DFT results

As dangling bond backed by one each of Al, Ga and In, with an Cl atom added, near the interface of Al2O3 on As-terminated In0.5Ga0.5As(001), at a depth of 1.1 Å in In0.5Ga0.5As, measured from interface 1 between its upper As-terminated (001) face and Al2O3 / HSE06 (remark: one site in one model; the site was built around H, so may be tight; a lower structure may be missing; the passivant doesn't stay bonded at the defect; the defect moves or rebonds away from this site; not checked against measurements) / passivation reaction energy relative to Cl2 molecules, with the Fermi level at In0.5Ga0.5As midgap (negative if exothermic) -1.92 eV / passivation reaction energy (negative if exothermic) from HCl, releasing 1/2 H2, Fermi level at mid-gap of In0.5Ga0.5As -0.94 eV
dangling bond on a Si atom back-bonded to three Si atoms, with Cl added, near the interface between Si2N2O and Si(001), z = 1.0 Å into Si, with z = 0 at interface 2 / HSE06 (remark: one site in one model; the site was built around H, so may be tight; a lower structure may be missing; not checked against measurements) / passivation reaction energy referenced to molecular Cl2 (EF at Si mid-gap, negative = exothermic) -1.26 eV / ΔE_pass (from HCl, 1/2 H2 released, EF at Si midgap, negative if exothermic) -0.28 eV